Computed values

crystal, symmetry, method, remark, alloy formation enthalpy from the Pm-3m parent compounds LaAlO3 and YAlO3 [meV/atom]
LaY2Al3O9, P-3m1, PBE, doubtful: the cell and its end members may not have kept one structure, 3.127
LaY3Al4O12, Im-3m, MACE-MPA-0+D3(BJ) (machine-learned potential), doubtful: the cell and its end members may not have kept one structure, 2.771